Computed values

According to HSE06, an O vacancy near the interface of amorphous HfO2 on amorphous InGa3Zn2O8 (5.0 Å into the amorphous InGa3Zn2O8 from interface 1, at a site bonded to 2 Ga + 1 Zn) (remark: one site in one model; one charge is only metastable; includes a wider rearrangement of the stack; a lower structure may be missing; this method missed its lab check; includes rebonding) has a charge transition level above the a-InGa3Zn2O8 VBM for +1 → +2, at the fixed geometry of the initial charge state of 1.17 eV, a lattice relaxation energy following the vertical +1 → +2 transition of 3.41 eV and a mass-weighted structural difference between the equilibrium geometries in charge states +2 and +1 of 20.1 amu^½ Å.
According to PBEsol, Cu-site Ta impurity at the 60° dislocation (b = 1/2⟨110⟩) in copper in Fm-3m (Burgers vector b = 1/2⟨110⟩, ξ = ⟨110⟩, glide on (111), linear defect density of 1 per 7.6 Å) has a shortest interatomic distance to Ta at the core of 2.53 Å, a Löwdin Q(Ta), core site of -0.56 e, a core-centre distance of the minimum-energy site of 3.5 Å and a ΔV/V (Voronoi) of its most favorable site in the clean core of 5.9 %.
At the LAK on r²SCAN geometries level, an O atom (bonded to 2 In and 1 Ga; 3.38 Å from the defect) at an O vacancy holding one H (charge +1; as H on metal; the missing O was bonded to 1 In and 3 Zn; nearest metals Zn at 1.9 Å, Zn at 2.3 Å, In at 2.6 Å, Zn at 2.9 Å and Ga at 3.2 Å) in amorphous InGaZnO4 cooled from the melt at 270 K/ps (remark: such values missed their lab check; a learned potential made the glass; includes a lasting rearrangement of the glass) shows an oxygen-17 quadrupolar coupling C_Q of 1.99 MHz.
At the LAK on r²SCAN geometries level, an O atom (bonded to 4 In; 2.94 Å from the defect) at an O vacancy holding two H (charge 0; as two H on metals; the missing O was bonded to 2 In and 1 Zn; nearest metals In at 2.1 Å, In at 2.1 Å, Zn at 2.2 Å, In at 3.2 Å and Zn at 3.2 Å) in amorphous InGaZnO_x (In/Ga/Zn molar ratio 5/1/3) (remark: such values missed their lab check; a learned potential made the glass) shows an oxygen-17 quadrupolar coupling C_Q of -2.34 MHz.